Computed values

- wurtzite GaN (P6_3mc, No. 186), (Va_Ga + H_i) complex, charge +1, spin 3/2, about Cs symmetry, nucleus: Ga with 4 N at 1.93 to 1.95 Å, 1.95 Å from the atom with the most spin, mean of 2 alike: DD-PBE0 on HSE06 geometries (remark: a state with opposed spins is lower; the ground state is unsure; the isotropic part lacks core polarization) isotropic hyperfine parameter a(⁶⁹Ga) -31.6 MHz, Ga-69 dipolar hyperfine constant A_dip (A∥ = A_iso + 2A_dip) 1.03 MHz